DFT results

Pnma SrHfO3(010) on Fm-3m Cu(100) by r2SCAN+rVV10 (remark: this method missed its lab check) -> bulk static dielectric constant of the film material along the film normal 29.0, surface-normal component of the film material's bulk electronic dielectric tensor 4.09